Computed values

[r2SCAN] Sc6CP2 (P21/c): ΔEf = -0.99 eV/atom
[r2SCAN] BiNi2Pd9 (P4/mmm): ΔEf = -0.05 eV/atom
[r2SCAN] Np3O12PaRb2 (P1): ΔEf = -3.10 eV/atom
[r2SCAN] AsPd14Sb (Amm2): ΔEf = -0.16 eV/atom
[r2SCAN] Ca2Ge3Ir4Zn (P-4m2): ΔEf = -0.67 eV/atom
[r2SCAN] Al8Ba3Mg3 (Immm): ΔEf = -0.19 eV/atom
[r2SCAN] Ni5Pt (P-62m): ΔEf = 0.00 eV/atom
[r2SCAN+rVV10] GaK2Sb2 (Pnma): ΔEf = -0.53 eV/atom
[r2SCAN] Cu2RhSe4 (P2/m): ΔEf = -0.31 eV/atom
[r2SCAN+rVV10] CsInSe3Y (P21/m): ΔEf = -1.52 eV/atom
[r2SCAN] Sc2RuGeSi (C2/m): ΔEf = -0.94 eV/atom
[r2SCAN+rVV10] Cl6CuIrRb (C2): ΔEf = -1.10 eV/atom